Simulation summary

crystal, symmetry, system, functional, remark, result
monoclinic Hf2Ti6C5, Cm, "v_Ti[0] (site 3 of 4), 26-atom host supercell", optPBE-vdW, -, electronic DOS in a window of about ±0.4 eV centered on the Fermi energy 0.606 states/eV per atom
monoclinic trivanadium silicide, C2, -, HSEsol, -, electronic DOS in a window of about ±0.4 eV centered on the Fermi energy 0.497 states/eV per atom
tetragonal Ba3Rh2O7, I4/mmm, "v_Rh[0], 24-atom host supercell", HSE06, -, electronic DOS in a window of about ±0.4 eV centered on the Fermi energy 0.134 states/eV per atom; spin polarization P close to the Fermi level -48.21 %; net spin magnetic moment per cell 7.056 μB; largest atomic spin magnetic moment 1.344 μB
SrNiSn2Ge, I4mm, "neutral Sr vacancy, 25-atom cell", r²SCAN, -, electronic DOS in a window of about ±0.4 eV centered on the Fermi energy 0.382 states/eV per atom
orthorhombic copper germanium selenide, -, "Bi_Se (next to 3 Cu and 1 Ge), on 1 of 15 sublattice sites", r²SCAN+D3(BJ)-ATM, -, electronic DOS in a window of about ±0.4 eV centered on the Fermi energy 0.236 states/eV per atom
tetragonal LaRuIn5, P4/mmm, "Ru_i[0], 28-atom host supercell", HSE06, -, electronic DOS in a window of about ±0.4 eV centered on the Fermi energy 0.351 states/eV per atom
orthorhombic CaNiIn4, Cmcm, -, HSE06, -, electronic DOS in a window of about ±0.4 eV centered on the Fermi energy 0.317 states/eV per atom
tetragonal BaPdAgSb2, P4/nmm, "Sb_Ag[0], 30-atom host supercell", r²SCAN, -, electronic DOS in a window of about ±0.4 eV centered on the Fermi energy 0.363 states/eV per atom
Fe4CoGe2, R-3m, "neutral Ge-on-Fe antisite (next to 1 Co, 9 Fe and 4 Ge), 28-atom cell", r²SCAN, -, electronic DOS in a window of about ±0.4 eV centered on the Fermi energy 0.548 states/eV per atom; spin polarization P close to the Fermi level -37.48 %; net spin magnetic moment per cell 41.09 μB; largest atomic spin magnetic moment 2.827 μB
hexagonal SrAgSi, P63/mmc, "Ag_Si[0], 24-atom host supercell", PBEsol, -, electronic DOS in a window of about ±0.4 eV centered on the Fermi energy 0.589 states/eV per atom
tetragonal Rb2TiF5, P4/mmm, "Ru_Ti, on 1 of 4 sublattice sites", PBEsol, -, electronic DOS in a window of about ±0.4 eV centered on the Fermi energy 0.312 states/eV per atom; spin polarization P close to the Fermi level 77.82 %; net spin magnetic moment per cell 2 μB; largest atomic spin magnetic moment 0.619 μB
Ti5Ru2C3, R-3m, "neutral Ti vacancy (site 1 of 3), 40-atom cell", PBEsol, -, electronic DOS in a window of about ±0.4 eV centered on the Fermi energy 0.562 states/eV per atom
IrIn6Se2S, P1, "Sn substituting for In (site 6 of 6), 3.33% Sn", r²SCAN, "doubtful: the cells may differ in a second way, such as a distortion that only some of them made, so their differences needn't come from the stated change", electronic DOS in a window of about ±0.4 eV centered on the Fermi energy 0.182 states/eV per atom
rhombohedral SrPd2Ga, R-3m, "v_Sr[0] (16-fold site), 48-atom host supercell", r²SCAN, -, electronic DOS in a window of about ±0.4 eV centered on the Fermi energy 0.390 states/eV per atom
orthorhombic Ta3Ir5, Cmmm, "v_Ir[0] (site 2 of 3), 32-atom host supercell", r²SCAN, -, electronic DOS in a window of about ±0.4 eV centered on the Fermi energy 0.613 states/eV per atom
tetragonal UAsTe, P4/nmm, "v_U[0], 24-atom host supercell", PBEsol+SOC, -, electronic DOS in a window of about ±0.4 eV centered on the Fermi energy 1.638 states/eV per atom; net spin magnetic moment per cell 10.62 μB; largest atomic spin magnetic moment 1.623 μB; largest absolute orbital contribution to an atom's magnetic moment 2.603 μB
trigonal ZrPtSe2Te2, P3m1, "P_Se (next to 3 Zr), on 1 of 8 sublattice sites", vdW-DF-C09, -, electronic DOS in a window of about ±0.4 eV centered on the Fermi energy 0.213 states/eV per atom
tetragonal Nb2Pd, P4/nmm, "Li_Pd, on 1 of 8 sublattice sites", MGGAC, -, electronic DOS in a window of about ±0.4 eV centered on the Fermi energy 0.796 states/eV per atom
MgLaSn2, I-42m, "Y substituting for La (12-fold site), 1 in 8", HISS, -, electronic DOS in a window of about ±0.4 eV centered on the Fermi energy 0.198 states/eV per atom
tetragonal Pd2Au2Al, I4/mmm, "Sn_Al, on 1 of 5 sublattice sites", r²SCAN+D3(BJ), -, electronic DOS in a window of about ±0.4 eV centered on the Fermi energy 0.300 states/eV per atom
Zr2CrIr2CuAl2, P-4m2, "Mn substituting for Ir (site 2 of 2), 1 in 8", r²SCAN+rVV10, "doubtful: the run may have ended in a false, metastable or unconverged electronic or spin state", electronic DOS in a window of about ±0.4 eV centered on the Fermi energy 0.406 states/eV per atom; spin polarization P close to the Fermi level 15.88 %; net spin magnetic moment per cell 11.85 μB; largest atomic spin magnetic moment 3.205 μB
PdAuAgIn2, P3m1, -, HSE06, -, electronic DOS in a window of about ±0.4 eV centered on the Fermi energy 0.341 states/eV per atom
rhombohedral Y4AuCu2Zn, R-3m, -, r²SCAN, -, electronic DOS in a window of about ±0.4 eV centered on the Fermi energy 0.640 states/eV per atom
cubic ZrMnRh2, Fm-3m, "Mn_Rh[0], 32-atom host supercell", r²SCAN+rVV10, -, electronic DOS in a window of about ±0.4 eV centered on the Fermi energy 0.471 states/eV per atom; spin polarization P close to the Fermi level -9.97 %; net spin magnetic moment per cell 41.52 μB; largest atomic spin magnetic moment 4.178 μB
Rh2Pt, P-3m1, "neutral Pt vacancy, 27-atom cell", r²SCAN, -, electronic DOS in a window of about ±0.4 eV centered on the Fermi energy 1.410 states/eV per atom
hP12-WB2, P63/mmc, "Ir substituting for W, 1 in 16", HSE06, -, electronic DOS in a window of about ±0.4 eV centered on the Fermi energy 0.216 states/eV per atom
NiAs-type titanium monosulfide, -, -, r²SCAN+SOC, -, electronic DOS in a window of about ±0.4 eV centered on the Fermi energy 0.612 states/eV per atom
cubic MgAuIn, F-43m, "Sn_In, on 1 of 16 sublattice sites", optB88-vdW, doubtful, electronic DOS in a window of about ±0.4 eV centered on the Fermi energy 0.431 states/eV per atom
tetragonal Sr2CaAg2, P4/mbm, "Y_Sr, on 1 of 12 sublattice sites", PBEsol, -, electronic DOS in a window of about ±0.4 eV centered on the Fermi energy 0.702 states/eV per atom
cubic Hf4Co7Ge6, Im-3m, -, HSE12s, -, electronic DOS in a window of about ±0.4 eV centered on the Fermi energy 0.513 states/eV per atom
hexagonal Zr6CuBi2, P-62m, -, HSE06, -, electronic DOS in a window of about ±0.4 eV centered on the Fermi energy 0.584 states/eV per atom
monoclinic Zr5P2Se4, C2/m, "P_Zr[0] (site 3 of 3), 33-atom host supercell", HSE06+D3(BJ), -, electronic DOS in a window of about ±0.4 eV centered on the Fermi energy 0.254 states/eV per atom